Calculations on tetragonal Y$_8$Sc (space group I4/mmm) with r2SCAN meta-GGA yield an ω$_p$ of 1.58 eV, a root mean square (RMS) electron velocity on the Fermi surface of 1.72 ×10⁵ m/s, an interconnect figure of merit ρλ of 37.2 ×10⁻¹⁶ Ω m², a lowest plasma frequency ω$_p$ of 1.41 eV, a max. plasma freq. of 1.88 eV and a figure of merit ρλ along the optimal transport axis of 25.9 ×10⁻¹⁶ Ω m².

Calculations on orthorhombic Pd$_5$Te (space group Cmmm) with r2SCAN meta-GGA yield an ω$_p$ of 3.94 eV, a root mean square (RMS) electron velocity on the Fermi surface of 3.94 ×10⁵ m/s, an interconnect figure of merit ρλ of 13.7 ×10⁻¹⁶ Ω m², a lowest plasma frequency ω$_p$ of 3.28 eV, a max. plasma freq. of 4.45 eV and a figure of merit ρλ along the optimal transport axis of 10.7 ×10⁻¹⁶ Ω m².

Calculations on tetragonal Ca$_2$CoRu$_3$Si$_4$ (space group P-4m2) with r2SCAN meta-GGA yield an ω$_p$ of 3.11 eV, a root mean square (RMS) electron velocity on the Fermi surface of 3.39 ×10⁵ m/s, an interconnect figure of merit ρλ of 18.9 ×10⁻¹⁶ Ω m², a lowest plasma frequency ω$_p$ of 2.86 eV, a max. plasma freq. of 3.22 eV and a figure of merit ρλ along the optimal transport axis of 17.3 ×10⁻¹⁶ Ω m².

With r2SCAN meta-GGA, we obtain for Fe3Ga4 (space group C2/m) an ω$_p$ of 1.50 eV, a root mean square (RMS) electron velocity on the Fermi surface of 1.79 ×10⁵ m/s, an interconnect figure of merit ρλ of 44.5 ×10⁻¹⁶ Ω m², a lowest plasma frequency ω$_p$ of 1.24 eV, a max. plasma freq. of 1.71 eV and a figure of merit ρλ along the optimal transport axis of 37.8 ×10⁻¹⁶ Ω m².